DFT results

Compound; Case; Theory; Remark; Result
AlMe3 adsorbed on GaAs(100)-(2×2), ending in As-S pairs; coverage 0.78 per nm², intact; rev-vdW-DF2//r²SCAN+rVV10; "not checked against measurements; counts from the monomer, though the vapour can be largely dimers; at best metastable, as a reacted form is lower in r2SCAN+rVV10"; adsorption energy, negative when adsorption is favourable -0.88 eV
Mo((CH3)3CN)2(N(CH3)2)2 adsorbed on Mo(110) precovered with 14.3 Si per nm²; periodic surface cell of 1.75 square nanometres; optB88-vdW//rev-vdW-DF2; "the same calculation in rev-vdW-DF2 missed its lab check on clean surfaces; an adsorbed state may be short-lived"; "surface binding energy of the adsorbate, E_b (negative if bound) -2.19 eV; ΔE_ads relative to the clean surface (positive = weaker adsorption) 2.49 eV"
C2H4 adsorbed on 4H-SiC(0001) with monolayer OH termination of the top Si atoms; not dissociated, surface concentration 1.02E14 cm-2; r²SCAN+rVV10; "not checked against measurements; an idealized termination"; adsorption energy, negative when adsorption is favourable -0.22 eV
HCOOH adsorbed on Ge(100)-(2×1), with one H on each dimer atom; coverage 0.78 per nm², intact; ωB97M-V//r²SCAN+rVV10; not checked against measurements; adsorption energy, negative when adsorption is favourable -0.37 eV
HfCp(NMe2)3 adsorbed on hydroxylated monoclinic ZrO2(-111), with 4.5 bridging OH per nm²; not dissociated, surface concentration 0.75E14 cm-2; RPBE-D3//r²SCAN+rVV10; "not checked against measurements; at best metastable, as a reacted form is lower in r2SCAN+rVV10"; adsorption energy, negative when adsorption is favourable -1.07 eV
HF on Si(100)-(2×1) with each dimer atom capped by a single F; not dissociated, surface concentration 0.85E14 cm-2; ωB97M-V//r²SCAN+rVV10; not checked against measurements; adsorption energy, negative when adsorption is favourable -0.41 eV
AlMe3 adsorbed on Si0.5Ge0.5(100)-(2×1), with one H on each dimer atom; not dissociated, surface concentration 0.82E14 cm-2; RPBE-D3//r²SCAN+rVV10; "not checked against measurements; one random arrangement of the alloy; counts from the monomer, though the vapour can be largely dimers; at best metastable, as a reacted form is lower in r2SCAN+rVV10"; adsorption energy, negative when adsorption is favourable -0.48 eV
NO adsorbed on hydroxylated α-quartz SiO2(0001) with 9.7 geminal OH groups per nm²; not dissociated, surface concentration 0.70E14 cm-2; r²SCAN+rVV10; this method missed its lab check; adsorption energy, negative when adsorption is favourable -0.18 eV
BF3 on TiN(111) with the next N layer replaced by a full layer of O; not dissociated, surface concentration 1.08E14 cm-2; rev-vdW-DF2; "not checked against measurements; an idealized termination"; adsorption energy, negative when adsorption is favourable -0.25 eV
HF adsorbed at aminated monoclinic HfO2(001) (bridging NH2: 3.8 nm⁻², bridging OH: 3.8 nm⁻²); not dissociated, surface concentration 0.95E14 cm-2; HSE06-D3//r²SCAN+rVV10; "not checked against measurements; the surface is metastable, as it has a lower form; at best metastable, as a reacted form is lower in r2SCAN+rVV10"; adsorption energy, negative when adsorption is favourable -0.42 eV
Ni(Me-amd)2 adsorbed on Al/Ni-terminated NiAl(110) precovered with 4.9 CN per nm²; 1.64 nm² cell, Me-amd: N,N'-dimethylacetamidinate; rev-vdW-DF2; this method missed its lab check on clean surfaces; surface binding energy of the adsorbate, E_b (negative if bound) -3.14 eV
Ru(0001) with adsorbed BH2OC(CH3)(CHC(CH3)(O)); -; optB88-vdW//rev-vdW-DF2; the same calculation in rev-vdW-DF2 missed its lab check; "surface binding energy of the adsorbate, E_b (negative if bound) -2.51 eV; formation energy (gas-phase reference states: BH3, H2O, CH4, H2) 0.97 eV"